DFT results

When H solute at the Σ13 (320)/[001] symmetrical tilt grain boundary of fcc Cu (one impurity atom per 0.69 nm²) is calculated with PBEsol (remark: the same calculation in r2SCAN missed its lab check), the solute binding energy at the most stable site relative to an interstitial site in bulk Cu, negative if bound is -0.25 eV.